Calculated properties

crystal, space group, system, theory, remark, result
MnBi2Se2Te2, R3m, -1% biaxial strain in the (0001) plane, PBE+D3(BJ), -, average volume per atom 27.6 Å3/atom
Ca3Ga, Fm-3m, -, revTPSS, -, average volume per atom 30.0 Å3/atom
SnSi7C8, Pm, sheared by +6.75% between the [010] and [001] axes, GGA-PBE, -, average nearest-neighbour interatomic distance 1.896 Å; d_min(C–first shell) 1.827 Å; maximum distance from C to its first-shell neighbors 2.141 Å
manganese monoselenide (MnSe), P63/mmc, under biaxial strain of +3.6% in the (11-20) plane, GGA-PBEsol, not the ground state, magnetization M 2.05 Bohr magnetons per atom
Hg2Ga2Se3Te, P3m1, with the lattice vectors of In2Ga2Se3Te, PBE+D3(BJ), -, D(E) averaged from about 0.2 eV below to about 0.2 eV above E_F 0.399 states/eV per atom
Sc2InAlN4, I-4m2, under biaxial strain of +0.8% in the (100) plane, GW (G0W0@PBEsol), -, calculated band-gap energy 2.68 eV
NiZnO2, P-4m2, -, MACE-MPA-0 (machine-learned potential), not the ground state; doubtful: it relaxed to a cell whose proportions differ from the given one's by over 8%, Hill shear modulus 33.82 GPa; polycrystalline Young's modulus (Hill) 93.56 GPa; highest zone-center phonon frequency of the computed cell 463.9 cm^-1
CuGeVO4, Cmcm, -, PBE+U, -, highest spin moment of any atom 1.940 μB